DFT results

| formula | space group | system | functional | remark | result |
|---|---|---|---|---|---|
| 2H-WS$_{2}$ | P6$_{3}$/mmc | manganese at the tungsten position (Mn$_\text{W}$), growth conditions chosen to minimise the dopant's formation energy, chemical potentials of -2.13 eV (Mn) and -2.34 eV (W) referenced to the elements | r2SCAN+rVV10 with HSE06 band edges | not checked against measurements | formation energy E$_{f}$ of the defect with charge +1 for a Fermi level at the top of the valence band 1.52 eV; formation energy E$_{f}$ of the defect with charge 0 for a Fermi level at the top of the valence band 1.77 eV; formation energy E$_{f}$ of the defect with charge -1 for a Fermi level at the top of the valence band 2.67 eV; formation energy E$_{f}$ of the defect with charge -2 for a Fermi level at the top of the valence band 4.11 eV; formation energy with the Fermi level at midgap 1.77 eV |
| thermal ALD of CoSi on Co/Si-terminated CoSi(100) from Co(acac)2, then SiH3CH3 | - | doses: 10 Pa for 2 s then 100 Pa for 10 s, with 5 s purges, acac: acetylacetonate | a mean-field microkinetic model on optB88-vdW//rev-vdW-DF2 (worse than guessing on published processes) | this model missed its lab check; growth from the precursor alone may be false; the model has no sink for the precursor's carbon, so any that stays limits growth; self-limited growth, off the film's composition, with solid C favoured | net number of Co atoms deposited per unit area per cycle at 400 °C 1.6 atoms/nm²; net number of Si atoms deposited per unit area per cycle at 400 °C 3.3 atoms/nm² |
| loss of one F atom from adsorbed SiF$_{4}$ to the Ni/Si-terminated NiSi(111) surface, leaving SiF$_{3}$* and F* | - | - | harmonic transition-state theory on r2SCAN+rVV10//rev-vdW-DF2 | the same calculation in rev-vdW-DF2 missed its lab check on barriers | base-10 logarithm of the forward reaction rate constant in s⁻¹ at 200 °C 3.4; base-10 logarithm of the forward reaction rate constant in s⁻¹ at 300 °C 4.9; base-10 logarithm of the forward reaction rate constant in s⁻¹ at 400 °C 5.9; log10 of the backward rate constant in site⁻¹ s⁻¹ at 300 °C and unit coverages -5.1; log10 of the reactive sticking probability at 300 °C -7.9 |
| InGaZnO$_{4}$ | P2/m | aluminum-vacancy pair (Al$_\text{Ga}$–V$_\text{O}$), row-ordered Ga/Zn, charge state +2, C1 symmetry | PBEsol at r2SCAN's lattice | the structure may be metastable in r2SCAN | mean separation of the defect's aluminum atom from 3 neighbouring oxygen atoms 1.765 Å |
| interstitial H near the interface of SiO2 on 4H-SiC(1-100) | - | 0.1 Å into the 4H-SiC from interface 1, bonded to 1 O at charge +1, bonded to 1 O at charge -1 | HSE06 | one site in one model | total spin magnetization in charge state 0 1 μ_B; nearest-neighbor distance of the H atom, to C, charge state 0 1.097 Å; intrinsic atomic orbital (IAO) partial charge of H in charge state 0 0.21 e; largest atomic Hirshfeld spin population, on Si, charge state 0 0.62 μ_B |
| gas-phase dissociative electron attachment e⁻ + AlMe2(tBu) → AlMe(tBu) + CH3⁻ | - | - | CCSD(T)//ωB97X-D3(BJ) | not checked against measurements | thermochemical threshold at 0 K 3.45 eV |
| SiClI(ads) on TiSi(210) (Si-term., b < c < a) | - | - | r2SCAN+rVV10//rev-vdW-DF2 | the same calculation in rev-vdW-DF2 missed its lab check | formation energy w.r.t. HCl(g) + SiH$_{4}$(g) + HI(g) + H$_{2}$(g) -2.75 eV |
| amorphous In-Zn oxide (In:Zn = 1:5) | - | O atom (bonded to 4 Zn at 1.93 to 2.00 Å) (the lower in coupling of 2 such), defect-free, quenched sample 1 | LAK on r2SCAN geometries | such values missed their lab check; a learned potential made the glass | nuclear quadrupole coupling constant C_Q of ¹⁷O -2.26 MHz |
| β-Si$_{3}$N$_{4}$ | P6$_{3}$/m | carbon-carbon pair (C$_\text{N}$–C$_\text{N}$), charge -1, spin 1/2, on the N site with 3 Si at a mean 1.73 Å and the N site with 3 Si at a mean 1.73 Å, about C3h symmetry, nucleus: C with 3 Si at 1.78 Å, part of the defect and with the most spin, mean of 2 alike | HSE06 | this charge is never the stable one | smallest-magnitude principal component of the carbon-13 HFC tensor 32.8 MHz; principal ¹³C hyperfine coupling constant of intermediate magnitude 32.8 MHz; principal ¹³C hyperfine coupling constant of largest magnitude 150 MHz; core polarisation term of the ¹³C isotropic HFCC -44.5 MHz |
| surface-bound CH$_{3}$I on aluminum-terminated Al$_{3}$Ti(110) | - | - | detailed balance with unit sticking on r2SCAN+rVV10//rev-vdW-DF2 | the same calculation in rev-vdW-DF2 missed its lab check on binding energies | log10(k$_{des}$/s⁻¹) at 200 °C 10.6; log10(k$_{des}$/s⁻¹) at 300 °C 11.2; log10(k$_{des}$/s⁻¹) at 400 °C 11.7 |
| amorphous HfO$_{2}$ with 6.7 OH/nm² | - | GeH4 adsorbed, in-plane cell area 1.19 nm² | transition-state theory on HSE06-D3(BJ)//r2SCAN+rVV10 | not checked against measurements; one patch of a glass that a learned potential made | Arrhenius activation energy of molecular desorption at 250 °C 0.41 eV; log10 k$_{des}$ (k$_{des}$ in s⁻¹) for desorption of the intact molecule at 150 °C 9.0; log10 k$_{des}$ (k$_{des}$ in s⁻¹) for desorption of the intact molecule at 250 °C 10.0; log10 k$_{des}$ (k$_{des}$ in s⁻¹) for desorption of the intact molecule at 350 °C 10.6; log10 k$_{des}$ (k$_{des}$ in s⁻¹) for desorption of the intact molecule at 450 °C 11.0 |
| hydroxylated α-cristobalite SiO$_{2}$(101) (single silanols, 4.9 OH/nm²) | - | band of the umbrella of CH3 bonded to C (one mode per cell) at the reacting site after the step O-H* + Si(nPr)(OMe)3 → O-Si(nPr)(OMe)2* + MeOH, 1.6 nm² per periodic cell | r2SCAN+rVV10 | not checked against measurements; the product may have lower forms | IR intensity per cell with the field normal to the surface 0.9 km/mol |
| gaseous AlI2 | - | name: aluminium diiodide | ωB97M-V//ωB97X-D3(BJ) | - | AIE 7.15 eV |
| cleavage of one Al–Cl bond in adsorbed Al(N(CH$_{3}$)$_{2}$)Cl$_{2}$ to give adsorbed Al(N(CH$_{3}$)$_{2}$)Cl and Cl on Al-terminated Al$_{3}$Ta(110) | - | - | rev-vdW-DF2 | - | Al-Cl bond length in the transition state (breaking bond) 3.12 Å; TS imaginary mode frequency with a frozen slab (absolute value) 59 cm-1; net Bader charge on the adsorbate in the activated complex -1.16 e; zero-point energy correction to the forward activation energy -0.02 eV |
| the reaction CH3C* → CH2C* + H* on Si-terminated hexagonal MoSi2(10-11) | - | - | harmonic transition-state theory on rev-vdW-DF2 | this method missed its lab check on barriers | base-10 logarithm of the forward reaction rate constant in s⁻¹ at 200 °C 9.4; base-10 logarithm of the forward reaction rate constant in s⁻¹ at 300 °C 9.9; base-10 logarithm of the forward reaction rate constant in s⁻¹ at 400 °C 10.3; log10 of the backward rate constant in site⁻¹ s⁻¹ at 300 °C and unit coverages 8.2 |
| first-order saddle point on the gas-phase protolysis pathway from NbBr$_{5}$ + N$_{2}$H$_{4}$ to Nb(NH$_{2}$NH)Br$_{4}$ + HBr | - | singlet pathway, elementary step 1 of 2 | ωB97X-D3(BJ) | - | imaginary-mode wavenumber (magnitude) 51 cm-1; Br–H bond length (additional bond between the reactants) 2.17 Å; MBO of the extra Br–H bond between the two reactants 0.22; Hirshfeld charge of the first reactant fragment -0.34 e |
| Si-terminated CoSi$_{2}$(111) with one Si atom in the surface plane replaced by Ta | - | relaxed Ta position: off-site | rev-vdW-DF2 | this method missed its lab check on pure metals; the thin clean slab is slightly more stable with its upper planes slid | ΔE$_{sub}$ (Ta from Ta(s), Si to Si(s)) 1.00 eV; segregation energy relative to the equivalent site 6.1 Å below the surface (negative if this site is favored) 0.49 eV |
| InN | P63mc | B on In's site at the I1 stacking fault on (0001), charge 0 | r²SCAN | - | net atomic charge of B from Bader analysis, site nearest the fault plane 2.15 e; d$_{NN}$(B), site closest to fault plane 1.674 Å; Q$_{Bader}$(B), far from the fault 2.22 e; distance between B and its closest neighboring atom, far from the fault 1.545 Å; defect relaxation volume away from the fault, in the bulk-like region -18.8 Å³ |
| the gas-phase dissociation SiH(OH)⁻ → SiH⁻ + OH | - | - | ωB97M-V//ωB97X-D3(BJ) | not checked against measurements | ΔE of dissociation at 0 K 4.27 eV |
| NF$_{3}$ adsorbed on an amorphous Al$_{2}$O$_{3}$ surface carrying 7.2 F per nm² | - | coverage 0.90 per nm², reacted: split into NO (with O from the surface, unbound) and 3 × F (on Al), 3 F-N bonds opened | rev-vdW-DF2//r2SCAN+rVV10 | not checked against measurements; one small patch, and a learned potential made the glass; the surface is metastable, as it has a lower form; other products may be lower | energy change on reactive adsorption of the gas-phase molecule (negative if exothermic) -4.46 eV |
| fourth transition state in the aqueous cleavage of the Si-O bond of Si(CH2SiH3)(OH)2-OSiH3 (a cluster model of a low-k film or a silane's monolayer) by HF with H3O⁺ | - | 3 further explicit waters, etchant at 1 mol/L, its parts already together, associative path; at this point: H transfer | ωB97M-V/SMD//B3LYP-D4 | - | Wiberg bond order (WBO) of the silicon–oxygen bond to the leaving group 0.34; q$_{IAO}$(central Si) 1.84 e; IAO-derived partial atomic charge on the O being displaced -0.85 e |
| formation of Hhfac* and NH$_{2}$NH* from hfac* and N$_{2}$H$_{4}$* on Rh(211) | - | Hhfac: hexafluoroacetylacetone (enol), hfac: hexafluoroacetylacetonate | optB88-vdW//rev-vdW-DF2 | the same calculation in rev-vdW-DF2 missed its lab check; a lower minimum lies just before the saddle | E$_{a}$ relative to separately adsorbed reactants 0.32 eV |
| hydroxylated w-ZnO(0001) with a bridging OH coverage of 5.6 nm⁻² | - | O atom (bonded to H and C, and to Zn of the surface; donating an H bond to O) of intact adsorbed acetic acid, adsorption density 0.92 nm⁻² | HSE06 ΔSCF on r2SCAN+rVV10 geometries | not checked against measurements; the slab has an unscreened polarization field; at best metastable, as a reacted form is lower; a bond of the surface opens | ΔBE(O 1s) vs. O bonded to H and C in AcOH(g) -4.75 eV |
| BF$_{3}$ on H-terminated Si$_{0.5}$Ge$_{0.5}$(100)-(2×1), with one H per dimer atom | - | adsorbed without dissociation, 0.82/nm² | r2SCAN+rVV10 | not checked against measurements; one random arrangement of the alloy | binding energy to the surface (negative if bound) -0.23 eV |
| ZrCu$_{2}$Cd | Fm$\bar{3}$m | r²SCAN geometry | LAK + Boltzmann transport with a constant mean free path | the same calculation in r2SCAN missed its lab check | ordinary low-field Hall coefficient R$_{H}$ at 295 K (negative for electrons) 3.88 ×10⁻¹⁰ m³/C |
| CH$_{3}$C(CH)OH on CsCl-type RuSi(110) terminated by both Ru and Si | - | - | optB88-vdW//rev-vdW-DF2 | the same calculation in rev-vdW-DF2 missed its lab check | reaction energy to form it from the gases CH$_{4}$, H$_{2}$O and H$_{2}$ 3.05 eV |
| CF4 adsorbed on Si(100)-(2×1), with one NH2 and one H on each dimer, and every NH2 on the same side of the row | - | coverage 0.85 per nm², intact | r2SCAN+rVV10 | - | E$_{def}$(surface) 0.00 eV; ΔE$_{def}$ of the adsorbate 0.00 eV; interaction energy of the deformed adsorbate and surface -0.18 eV; nonlocal dispersion contribution to the adsorption energy -0.12 eV; change in zero-point energy upon adsorption 0.01 eV; highest harmonic ν̃ of the adsorbate 1239 cm-1 |
| a shorted capacitor of polar (Pca21) Hf0.5Zr0.5O2 (001) between Mo(110) electrodes | - | 8 cation planes thick, ordered alloy, bcc Mo strained to fit the film, abrupt single-domain model, polarization counted from cubic fluorite, with 1 O added for each outermost cation at its top interface, polarized toward the top interface | LDA on r2SCAN+rVV10 geometries | not checked against measurements | E$_{⊥}$ in the film (normal to the film plane, negative if opposing P) 0.0 MV/cm |
| gaseous SiCl2(PMe3) | - | name: dichloro(trimethylphosphine)silicon | ωB97M-V//ωB97X-D3(BJ) | - | cation relaxation energy (E$_{relaxed}$ − E$_{neutral}$ geometry) -0.68 eV |
| Y-doped wurtzite Al$_{0.75}$Sc$_{0.25}$N with Y on 16.7% of cation sites | - | (0001) film, ε$_{xx}$ = ε$_{yy}$ = 0%, single SQS cell (Al$_{28}$Sc$_{12}$Y$_{8}$N$_{48}$), lowest unconstrained switching pathway found, 48 f.u. switched | LDA | not checked against measurements | polarization switching barrier 49.5 meV per formula unit |
| gaseous [Ga(NH2)]2 | - | - | PBE0-D3(BJ) | - | dipole moment μ 1.85 D; orbital energy of the HOMO -5.18 eV; calculated E$_{gap}$ (HOMO-LUMO) 3.80 eV; zero-point correction 134.1 kJ mol⁻¹; standard absolute molar entropy, 298 K 339 J/(mol K); harmonic wavenumber of the strongest infrared band 328 cm-1 |
| the Si vacancy on Pd-terminated Fe2P-type Pd2Si(10-11) | - | ideal cut, lowest-energy termination | RPBE + transition-state theory with r2SCAN vibrations | the same calculation in r2SCAN missed its lab check on pure metals' adatoms; the vibrations may not be converged with the k-points; a lower path may exist; a lower form of the defect may exist; the crystal distorts easily, so it may depend on the cell; may be far off, as the crystal is nearly unstable | lg D$_{defect}$ (D in cm²/s, 300 °C, ⊥ [010]) -14.0; log10 [δ_sD_s (cm³/s)] across [010], 100 °C, stoichiometric compound -31.6; log10 [δ_sD_s (cm³/s)] across [010], 300 °C, stoichiometric compound -23.5; log10 [δ_sD_s (cm³/s)] across [010], 400 °C, stoichiometric compound -21.2 |